According to r2SCAN+D4, Bi2Ge2Po2Te3 [P3m1] has an exfoliation energy of 17.9 meV/Å².
At the r2SCAN+rVV10 level, BrCl2IPd2 [No. 1] shows an exfoliation energy of 18.2 meV/Å².
At the vdW-DF-cx level, WSeS [R3m] shows an exfoliation energy of 24.9 meV/Å².
According to r2SCAN+rVV10, ClSV [No. 164] has an exfoliation energy of 17.2 meV/Å².
At the r2SCAN+rVV10 level, γ-FeHO2 [No. 36] shows an exfoliation energy of 56.8 meV/Å².
At the r2SCAN+rVV10 level, BrClPd [No. 7] shows an exfoliation energy of 18.1 meV/Å².
At the r2SCAN+rVV10 level, matlockite-type BrCaF shows an exfoliation energy of 16.5 meV/Å².
According to r2SCAN+rVV10, 2H-SnS2 [P-3m1] has an exfoliation energy of 15.9 meV/Å².
According to vdW-DF-cx, ClErH2O2 [No. 11] (remark: 4f levels left out) has an exfoliation energy of 48.0 meV/Å², a depth of a free layer's highest filled level below the vacuum's of 7.29 eV, a calculated excess of a free layer's least direct gap over its band gap of 0.00 eV, a calculated excess of a free layer's band gap over the crystal's of -0.39 eV and a step in the vacuum level across a free layer of 0.00 eV.
At the vdW-DF-cx level, CuLi2Se4Ta [No. 23] shows an exfoliation energy of 17.6 meV/Å².
At the optB86b-vdW level, CdH3I2N [No. 160] shows an exfoliation energy of 38.2 meV/Å².
According to r2SCAN+D4, AlClO [No. 59] (orbitals: Al Cl O) has an exfoliation energy of 12.1 meV/Å², a share of Al s at the top of a free layer's filled states of 0.0 %, a share of Al p at the top of a free layer's filled states of 0.0 %, a share of Cl s at the top of a free layer's filled states of 0.0 %, a share of Cl p at the top of a free layer's filled states of 99 % and a share of O s at the top of a free layer's filled states of 0.0 %.
According to r2SCAN, Si(BO3)Cl [P-1] has an exfoliation energy of 4.2 meV/Å².
At the r2SCAN+D3 level, HS2Ta [No. 8] shows an exfoliation energy of 31.4 meV/Å².